BaFeSi4O10 in P4/ncc; MS2; Fe spin moment: 3.33 Bohr magnetons